| Formula | Space group | Method | Bulk modulus B [GPa] |
|---|---|---|---|
| K₃CsFr₂Br₆ | C2/m | PET-MAD-S 1.6 (machine-learned potential) | 12 |
| HgAg₂GeSe₃Te | Cm | PBEsol | 46 |
| PdMoTa₂ | P4/mmm | PBEsol | 231 |
| InRu₃Zr₂ | P4/mmm | PBEsol | 194 |
| B₃As₂N | Cmc2₁ | GFN1-xTB (tight binding) | 206 |
| PdZr₆Si₂ | P6̄2m | PBEsol | 131 |
| Cu2MgSnS2Se2 | C2 | PBEsol | 67 |
| ZnNiRuHf | Pmmm | PBEsol | 190 |
| BiCu₂LaO₂S₂ | P4mm | SevenNet-l3i5 (machine-learned potential) | 69 |
| HfSr₆O₈ | Fm3̄m | PET-OMAD-S (machine-learned potential) | 93 |
| NbIrSn | F-43m | MACE-MPA-0 (machine-learned potential) | 162 |
| HfZr3CN3 | P3m1 | SevenNet-l3i5 (machine-learned potential) | 244 |